Calculations on the ligand transfer F* + AlH(CH3)2 → H* + AlF(CH3)2, which hands H to a top Zn atom (originally bonded to 4 F and 1 O) on fluorinated wz-ZnO(10-10), 11.9 F nm⁻² (in-plane supercell area: 1.34 nm2) with r²SCAN+rVV10 (remark: the surface is metastable, as it has a lower form) yield a length of the new H-Zn bond in the product of 1.62 Å.